First-principles data

DFT-PBEsol gives double perovskite Sr$_2$MgWO$_6$ (space group I4/m) (temperature: 300) a κ$_L$ along the c axis at 300 K from the phonon BTE with PBEsol of 2.22 W/(m K).

DFT-r2SCAN gives the (21-30) surface of SrSn3O4 (space group P-62c) a surface formation energy of 0.47 J m⁻².